First-principles data

According to LAK, ordered Ta₀.₅Nb₀.₅B₂ [Immm, orthorhombic] (remark: doubtful: it includes the strain energy of another functional's geometry) has a formation energy per atom of -0.66 eV/atom.
At the r2SCAN+D4 level, the orthorhombic InS(001) surface [Pnnm, orthorhombic] (film thickness 3.9 Å) shows an ionization energy of 5.74 eV.
According to r2SCAN meta-GGA, tungsten incorporated on the niobium sublattice (WNb) in niobium oxide Nb₂O₅ [Pbam, orthorhombic] (1/8 substitution) has a unit-cell parameter a of 5.563 Å, a lattice constant b of 12.23 Å, a unit-cell parameter c of 3.556 Å, a mean dopant–neighbour distance over the 5 closest atoms of 1.869 Å and a relative change in volume per atom of 0.457 %.
According to MACE-MPA-0+D3(BJ) (machine-learned potential), Ge substituting for Sb in Al3As2Sb [P3m1] (1 in 4) has a substitution energy E_sub of 0.52 eV.
At the r2SCAN+rVV10 level, manganese incorporated on the titanium sublattice (MnTi) (site 1 of 3) in tungsten titanium silicide WTi₃Si₄ [Pmm2, orthorhombic] (1/12 substitution) shows a mean density of states in a window of roughly ±0.4 eV centred on EF of 0.518 states/eV per atom.
In the lab, Co (phase not stated) shows a work function of 5 eV (clean surface in vacuum). At the DFT (PBE) level, the (10-10) surface of dhcp Co [P63/mmc] (6.5 Å film) shows a WF of 4.82 eV.
At the r2SCAN meta-GGA level, the ordered AlAs₀.₂₅Sb₀.₇₅(11-20) surface [R3m, rhombohedral] (film thickness 8.5 Å) shows a mean nearest-neighbour distance of 2.573 Å, a separation of the film's two opposite outermost atomic planes of 7.159 Å and a minimum nearest-neighbour distance of 2.417 Å.
At the optB88-vdW level, chlorine incorporated on the selenium sublattice (ClSe) in potassium molybdenum selenide KMo₃Se₃ [P6₃/m, hexagonal] (1/12 substitution) (remark: doubtful: it includes the strain energy of another functional's geometry) shows a substitution energy E_sub of 0.34 eV.